Calculated properties

Q: What does r2SCAN+D4 give for rhombohedral bismuth (0001) (3.9 Å thick)?
A: The ionisation energy is 4.83 eV.

Q: What does DFT-LDA give for β-tin-type indium antimonide (100) (11.6 Å thick) (remark: doubtful: it includes the strain energy of another functional's geometry)?
A: The surface formation energy is 0.47 J/m^2.

Q: What does DFT (PBEsol) give for substitutional Cu on the Zn site (CuZn) in CdO<sub>2</sub>Zn in P3m1, trigonal (1 in every 9, with -0.75% equibiaxial strain parallel to (0001) in the ordered crystal's frame)?
A: The substitution energy is 2.56 eV.

Q: What does DFT (PBEsol) give for Ge3Si6C in Cm?
A: The average volume per atom is 18.8 A^3/atom.

Q: What does PET-MAD-S 1.6 (machine-learned potential) give for Al<sub>2</sub>InN<sub>6</sub>Sc<sub>3</sub> in Cm, monoclinic?
A: The max. Γ phonon freq. (computed cell) is 699.5 1/cm and the E<sub>mix</sub> (ref. Sc<sub>5</sub>InN<sub>6</sub> and Al<sub>5</sub>InN<sub>6</sub>, both C2/m) is 53.03 meV per atom.

Task: estimate the DFT (PBE) result for a (11-20)-oriented film of titanium nitride (TiN) (~7 Å thick).
Answer: density of states within about 0.2 eV of the Fermi energy 0.601 states/eV per atom, spin polarization around the Fermi energy -7.92 % and maximum atom-resolved spin moment 0.222 μB

Q: What does r2SCAN meta-GGA give for Bi<sub>2</sub>NbO<sub>8</sub>V in I-4m2, tetragonal?
A: The a-axis lattice constant is 7.379 angstrom, the c lattice constant is 6.628 angstrom, the D<sub>calc</sub> is 6.348 g/cc, the mean nearest-neighbour distance is 1.883 angstrom and the shortest interatomic distance is 1.722 angstrom.

Task: estimate the r2SCAN meta-GGA result for the (11-20) surface of Ga5P2As3 in R3m (7.9 Å film).
Answer: CBM depth below vacuum 3.99 eV

Q: What does DFT (PBEsol) give for monoclinic copper(II) fluoride?
A: The density of states within about 0.2 eV of the Fermi energy is 0.853 states/eV per atom.

Task: estimate the DFT (PBE) result for the (10-10) surface of K2HgAs in P63/mmc (13.5 Å film) (remark: doubtful).
Answer: work function φ 2.09 eV

Q: What does r2SCAN meta-GGA give for substitutional Pb on the Na site (PbNa) in BKN<sub>2</sub>Na<sub>2</sub> in I4/mmm, tetragonal (substitution level 1/10)?
A: The calculated widest gap in the density of states around E<sub>F</sub> is 1.287 eV and the calculated E<sub>LUMO</sub> − E<sub>HOMO</sub> is 0.559 eV.

Task: estimate the PBE+D3(BJ) result for In<sub>3</sub>PSb<sub>2</sub> (010) in Imm2, orthorhombic (13.4 Å thick) (remark: doubtful: it includes the strain energy of another functional's geometry).
Answer: surface formation energy 0.53 J/m^2

Q: What does DFT (PBE) give for Cl<sub>3</sub>K<sub>2</sub>Na in P-3m1, trigonal (-1.2% biaxial strain in the (0001) plane ({111} of the parent cubic lattice))?
A: The a-axis lattice constant is 4.277 angstrom and the c lattice constant is 10.85 angstrom.

Q: What does DFT-LDA give for a (10-10)-oriented film of CrPtSb<sub>2</sub> (~7 Å thick)?
A: The calculated band-gap energy is 0.00 eV.

Q: What does DFT (PBEsol) give for a (11-20)-oriented surface of copper gallium sulfide (CuGaS<sub>2</sub>) in P3m1, trigonal (3.7 Å thick)?
A: The CBM depth below vacuum is 3.51 eV.

Q: What does DFT (PBEsol) give for substitutional Zn on the Ag site (ZnAg) (site 3 of 4) in AgAl in Pm, monoclinic (doped with 6.25% zinc and biaxially strained by +1.5% in the (001) plane) (remark: doubtful: differences from other cells or methods may come from unequal k-meshes, smearings or other settings)?
A: The density of states within about 0.4 eV of the Fermi energy is 0.337 states/eV per atom.